First-principles data

crystal  space group  method  remark  energy of formation [eV per atom]
InNbS4  P2/c  DFT (PBEsol)  -  -0.68
hexagonal Ga3P2As  P63mc  DFT (PBEsol)  -  -0.36
monoclinic Sr2BiSbO6  C2/m  DFT (PBEsol)  -  -2.11
tetragonal RbLi2OCl  P4/mmm  DFT-LDA  -  -1.70
monoclinic mercury zinc cadmium selenide HgZnCdSe3  Cc  r²SCAN+SOC  doubtful: it includes the strain energy of another functional's geometry  -0.62
tetragonal Hf4GeSi  I422  PET-OMat-S (machine-learned potential)  -  -0.69
chalcopyrite InGaP2  -  DFT (PBEsol)  -  -0.30
La3Zn2Ga  Cmmm  hybrid DFT (HSE06)  -  -0.44
tetragonal Sr-Ca-La-Cu compound SrCaLa2Cu  P4/mmm  r²SCAN+SOC  -  0.08
monoclinic KHBrI  Pm  rSCAN  doubtful: it includes the strain energy of another functional's geometry  -1.07
rhombohedral Nb3VC2N2  R-3m  DFT (PBEsol)  -  -0.87
tetragonal Ba-Mg-Pt-Zn compound BaMgPt2Zn  I-4m2  DFT (PBEsol)  -  -0.66